Simulation summary

## SnHfO₄ [Cmmm, orthorhombic], Y dopant on a Hf site, under -0.8% of biaxial strain in the (010) plane ({110} on the underlying tetragonal axes), 1 in 4
MACE-MPA-0+D3(BJ) (machine-learned potential) results
ΔE_sub: 2.69 eV

## InS [P6₃/mmc, hexagonal], Si dopant on an In site, 1 in 16
DFT (LDA) results
remark: doubtful: it includes the strain energy of another functional's geometry
ΔE_sub: 1.24 eV

## InBi₂SbS₂Te₄, Zr dopant on a Bi site (site 2 of 2) in a sheet, 1 in 4
DFT-PBE results
remark: doubtful: it includes the strain energy of another functional's geometry
ΔE_sub: -2.18 eV

## ordered Sn₀.₂₅Ge₀.₃₇₅Si₀.₃₇₅ [P1, triclinic], Al dopant on a Si site (site 4 of 6), 1 in 12
DFT-PBEsol results
ΔE_sub: 0.07 eV

## ordered In₀.₅Ga₀.₅S₀.₂₅Se₀.₇₅ [P3m1, trigonal], Ge dopant on a Ga site (next to 1 Ga and 3 Se), 1 in 8
DFT (LDA) results
remark: doubtful: it includes the strain energy of another functional's geometry
ΔE_sub: 1.46 eV

## ordered Ga₀.₅Al₀.₅N [Cm, monoclinic], In dopant on an Al site (site 1 of 3), 1 in 9
DFT-PBE results
remark: doubtful: it includes the strain energy of another functional's geometry
ΔE_sub: 3.27 eV

## GaNi₆Si [P4/mmm, tetragonal], Co dopant on a Ni site (next to 4 Ga and 8 Ni), 1 in 24
MACE-MPA-0 (machine-learned potential) results
ΔE_sub: 0.39 eV

## AlGaInAs₃ [Cm, monoclinic], Sn dopant on a Ga site (site 2 of 2), 1 in 6
revPBE+D3(BJ) results
remark: doubtful: it includes the strain energy of another functional's geometry
ΔE_sub: 1.34 eV